First-principles data

| compound | space group | system | method | remark | result |
|---|---|---|---|---|---|
| CrNiTe2 (11-20) surface | P-3m1, trigonal | t_film = 8.0 Å | GGA-PBEsol | doubtful: it includes the strain energy of another functional's geometry | surface energy 0.64 J/m2 |
| CoPtAl2 (010) surface | Pmc2_1, orthorhombic | t_film = 5.2 Å | LDA | - | work function 4.43 eV |
| HgSiCSe | R3m, rhombohedral | - | PBE+rVV10L | doubtful: it includes the strain energy of another functional's geometry | formation energy 0.68 eV/atom |
| AgTe3 | Im-3m, cubic | - | r²SCAN | doubtful | density of states within about 0.4 eV of the Fermi level 0.486 states/eV per atom |
| 4H-zinc sulfide | P6_3mc, hexagonal | Se_S defect (site 2 of 2), 1 out of 16 | GGA-PBEsol | - | lattice constant a 3.798 Å; lattice constant c 12.43 Å; mean distance from the doped site to its 4 nearest neighbours 2.406 Å; change in volume per atom 0.792 % |
| AuCuSn2 (10-10) surface | P-3m1, trigonal | t_film = 11.0 Å | PET-OMAD-S (machine-learned potential) | - | surface energy 0.76 J/m2 |
| ScGaAlN3 | I4mm, tetragonal | - | GGA-PBE | - | calculated smallest direct gap 0.827 eV |
| CoPtRhCuAl8 | Cmmm, orthorhombic | - | AM05 | - | density of states within about 0.4 eV of the Fermi level 0.421 states/eV per atom |
| MgIn2SnN4 | Pm, monoclinic | - | GGA-PBEsol | - | density 6.030 g/cm³; mean distance to the nearest neighbour 2.081 Å; lattice constant a 5.603 Å; lattice constant b 3.469 Å; lattice constant c 6.073 Å; β of the conventional cell 90.09 ° |
| CdInGaS4 | Ama2, orthorhombic | - | GGA-PBEsol | - | hole mass (harmonic mean over directions) 0.467 m_e; energy of mixing from CdIn2S4 and CdGa2S4 in the Ama2 structure -15.59 meV/atom |
| hexagonal close-packed lithium | - | H_i⁰ defect, 48-atom simulation cell | revTPSS | - | density of states within about 0.4 eV of the Fermi level 0.422 states/eV per atom |
| CuSn4 | Ccce, orthorhombic | - | PET-MAD-S 1.6 (machine-learned potential) | doubtful | shear modulus (Hill average) 17.75 GPa; Young's modulus (Hill average) 48.30 GPa; Poisson's ratio (Hill average) 0.360; longitudinal speed of sound in a polycrystal 3.366 km/s; transverse speed of sound in a polycrystal 1.573 km/s; elastic Debye temperature 180.5 K |